Computed values

With ωB97M-V//ωB97X-D3(BJ), we obtain for the electron-attachment-induced fragmentation of vapor-phase CoH2F into CoH2⁻ and neutral F (remark: not checked against measurements; unsure, as CCSD(T) disagrees; a ground state's spin is unsure; a species has a lower, rearranged form) a minimum energy thermochemically required for the reaction at 0 K of 1.80 eV. Calculations on the gas-phase dissociative ionization e⁻ + V(OMe)2 → V(OMe) + OCH3⁺ (rearranged) + 2 e⁻ with B2GP-PLYP-D3(BJ)//ωB97X-D3(BJ) (remark: not checked against measurements) yield a minimum energy thermochemically required for the reaction at 0 K of 12.12 eV. With ωB97M-V//ωB97X-D3(BJ), we obtain for the process e⁻ + BH3(NH3) → BH2(NH3)⁻ + H (DEA, gas phase, product anion as loosely associated fragments) (remark: not checked against measurements) a minimum energy thermochemically required for the reaction at 0 K of 2.70 eV. With ωB97M-V//ωB97X-D3(BJ), we obtain for the gas-phase DEA pathway from V(OH)4 to the fragment anion OH⁻ and its neutral counterpart V(OH)3 (remark: not checked against measurements) a minimum energy thermochemically required for the reaction at 0 K of 2.06 eV.